At the DFT-r2SCAN level, the boron–lithium complex (B_Ga–Li_i) in wurtzite gallium nitride (P6_3mc, no. 186) (charge +1, Cs symmetry, local vibrational mode: the 5th highest of 9, in a phonon gap) (remark: its lab check passed, but had no case like this) shows a harmonic frequency of 480 cm⁻¹, a harmonic frequency with ⁶Li replacing ⁷Li at the defect's Li site of 492 cm⁻¹ and a harmonic wavenumber ν̃ after ¹¹B → ¹⁰B isotope substitution of the defect boron atom of 481 cm⁻¹.